Task: estimate the PBEsol on r2SCAN+rVV10 geometries result for a free-standing Hf0.5Zr0.5O2 slab (parent phase: polar orthorhombic Pca21, orientation: (001), cation layers: 6) (polar axis c, Hf and Zr in alternating planes, 1×2 cell, with 2 OH⁻ on the positive face and 2 H⁺ on the negative face, doped with 1 Be for Hf and 1 O vacancy per 53 Å² cell, dopants in the outermost cation layer at the positive face) (remark: the same calculation in r2SCAN+rVV10 missed its lab check; includes a lasting rearrangement of the host; the doped film is only metastable with the dopants in the middle; includes a rearrangement of a face with the dopants in the middle).
Answer: segregation energy from the film's middle (negative if favorable) -1.063 eV per Be